Within MACE-MPA-0 (machine-learned potential), Cd2ZrScBi2 in P-4m2 is found to have an energy of mixing ΔE<sub>mix</sub> (reference states: CdScBi and CdZrBi, both in space group P4/nmm) of 7.459 meV atom⁻¹.